DFT results

compound	space group	case	theory	remark	highest zone-center phonon [cm-1]
W2TiSi2C5	R3m	+1% uniaxial strain along [0001]	DFT-r2SCAN	without LO-TO splitting	761
RbCdYBr5Cl	P1	+2% uniaxial strain along [001], other dimensions held	DFT-PBEsol	without LO-TO splitting	246
CuLuO₂	R3̄m	+2% biaxial strain parallel to (101̄0)	DFT-HSE06	without LO-TO splitting	651
FrOsF6	R-3m	-	DFT-r2SCAN	without LO-TO splitting	675